Calculated properties

[r2SCAN+rVV10] CuHg2InSe4 in Cm, neutral In vacancy, 32-atom cell, from the pure elements: E_form = 2.8 eV
[LDA] barium cuprate (BaCuO2) in No. 123, V_{O}^{×}, 32-atom supercell, elemental reference states (remark: doubtful: it includes the strain energy of another functional's geometry): E_form = 2.4 eV
[LDA] Hf2RhAl3 in No. 166, V_{Al}^{×}, 24-atom supercell, elemental reference states (remark: doubtful: it includes the strain energy of another functional's geometry): E_form = 2.9 eV
[PET-OMAD-S (machine-learned potential)] ZrTiPd2Cu2Al2 in No. 115, Cu_{Pd}^{×}, 32-atom supercell, elemental reference states: E_form = 1.0 eV
[LDA] La6In2C in Fm-3m, neutral In interstitial, 36-atom cell, from the pure elements (remark: doubtful: it includes the strain energy of another functional's geometry): E_form = 0.0 eV
[PBEsol] Fe3GaSn2 in P6/mmm, neutral Ga-on-Fe antisite, 36-atom cell, from the pure elements: E_form = 0.7 eV
[r2SCAN] Zn8S5Te3 in No. 8, Te_{S}^{×} (site 2 of 5), 32-atom supercell, elemental reference states: E_form = 1.1 eV
[r2SCAN+D3(BJ)] Rb2KTlI4 in No. 10, V_{I}^{×} (next to 1 K, 3 Rb and 2 Tl), 32-atom supercell, elemental reference states (remark: doubtful: it includes the strain energy of another functional's geometry): E_form = 3.8 eV
[r2SCAN] SnMoSe4 in No. 8, V_{Mo}^{×}, 36-atom supercell, elemental reference states (remark: doubtful: it includes the strain energy of another functional's geometry): E_form = 2.4 eV
[r2SCAN] Ti4Ir2Co in No. 166, Co_{Ir}^{×}, 28-atom supercell, elemental reference states: E_form = 1.7 eV
[SevenNet-l3i5 (machine-learned potential)] ZrTa3C4 in No. 47, V_{Ta}^{×} (site 1 of 2), 32-atom supercell, elemental reference states: E_form = 4.8 eV
[TM] Ag6Sn5 in No. 12, V_{Sn}^{×} (4-fold site), 33-atom supercell, Ag-rich conditions (remark: doubtful: it includes the strain energy of another functional's geometry): E_form = 1.3 eV
[rVV10] MoVS3Se in Pmm2, neutral S vacancy (site 2 of 3), 24-atom cell, from the pure elements: E_form = 2.4 eV
[PET-OMat-S (machine-learned potential)] Nb4SiC2 in Cmcm, neutral Nb vacancy (16-fold site), 42-atom cell, from the pure elements: E_form = 3.0 eV
[r2SCAN+rVV10+SOC] La6As2P3Se in No. 2, H_{i}^{×}, 36-atom supercell, elemental reference states (remark: doubtful: it includes the strain energy of another functional's geometry): E_form = 0.2 eV
[r2SCAN-L] Ag7Al in P4/mmm, neutral Al vacancy, 32-atom cell, Ag-rich (remark: doubtful: it includes the strain energy of another functional's geometry): E_form = 0.5 eV
[OFR2] VSi2 in I4/mmm, neutral Si vacancy, 27-atom cell, V-rich (remark: doubtful: it includes the strain energy of another functional's geometry): E_form = 2.3 eV
[PBEsol] WTi3Mo2C6 in No. 12, V_{Ti}^{×} (site 2 of 2), 36-atom supercell, elemental reference states: E_form = 5.6 eV
[PBEsol] HfWC in No. 157, W_{i}^{×}, 27-atom supercell, elemental reference states: E_form = 6.8 eV
[vdW-DF-cx] Bi5SbS4Te5 in No. 1, V_{Bi}^{×} (site 2 of 5), 30-atom supercell, elemental reference states (remark: doubtful: it includes the strain energy of another functional's geometry): E_form = 2.1 eV
[PBEsol] VMo3Ge5Si3 in No. 6, neutral vanadium-on-Mo antisite defect (site 1 of 3), 24-atom supercell, elemental reference states: E_form = 0.3 eV
[r2SCAN+D3(BJ)] HfZrSSe3 in No. 164, S_{Se}^{×} (site 3 of 3), 48-atom supercell, elemental reference states: E_form = -0.5 eV
[r2SCAN+D3(BJ)] Cu9Al2Ge in No. 123, O_{i}^{×}, 48-atom supercell, elemental reference states: E_form = -0.8 eV
[OFR2] Co3Pd in No. 123, B_{i}^{×}, 32-atom supercell, Pd-rich conditions (remark: doubtful: it includes the strain energy of another functional's geometry): E_form = -0.1 eV